DFT results

Within r2SCAN meta-GGA, cubic perovskite WLiO3 in Pm-3m is found to have a root-mean-square band velocity at E_F of 8.24 10⁵ m/s.

Within r2SCAN meta-GGA, BeCaSi in P6_3/mmc is found to have a calculated density of 2.25 g/cm³ and a DOS(E_F) of 0.21 per eV per atom.

Within HSE06 hybrid DFT, GaZnBO4 in I-4 is found to have a formation energy per atom of -2.08 eV per atom.

Within r2SCAN, averaged at 300 K, Cd2ZnTeO6 in P21/c is found to have a direction-averaged hole mass of 3.94 m₀.

Within r2SCAN, from the optical spectrum, Sn5AgAs3P in R3m is found to have a plasma frequency of the conduction electrons of 5.50 eV.

Ti3InN in Pm-3m was studied in r2SCAN meta-GGA, where its root-mean-square band velocity at E_F equals 1.28 10⁵ m/s.

RuOCl2 in Immm was studied in HSE06 hybrid DFT, where its calculated minimum direct band gap equals 2.18 eV.

Within r2SCAN meta-GGA, SrCaZnBiAs in Cmc21 is found to have a volume per atom of 28.4 Å³/atom.

Ni3Cs2Se4 in Fmmm was studied in r2SCAN+rVV10 (remark: without LO-TO splitting), where its top zone-centre optical mode equals 302 1/cm.

Within r2SCAN meta-GGA, Au2ZnAl in Fm-3m is found to have a volume per atom of 15.8 Å³/atom.

MnH3AsO6 in P6_3 was studied in r2SCAN+rVV10, where its calculated density equals 3.98 g/cm³, its formation energy ΔE_cp relative to the most competing phases equals 19 meV atom⁻¹ and its atomization energy per atom equals 4.18 eV per atom.

Within r2SCAN meta-GGA, CdK2Cl2F2 in I4/mmm is found to have a magnetic moment per atom of 0.00 μB per atom.

Within r2SCAN meta-GGA, Ga2Ti5C3 in R-3m is found to have a volume per atom of 12.9 Å³/atom.

Within an optimally tuned hybrid (PBE-based), Al5AsO9 in Cmc2_1 is found to have a tuned short-range Fock exchange fraction α of 35.9 % and a Wannier spread Ω of the orbital used for tuning of 0.90 Å².

Within DFT (PBEsol), HgRhSrH in P-6m2 is found to have a calculated density of 9.07 g/cm³ and a DOS(E_F) of 0.32 per eV per atom.

Within r2SCAN meta-GGA, BaSrH2I2 in P4mm is found to have a volume per atom of 27.8 Å³/atom.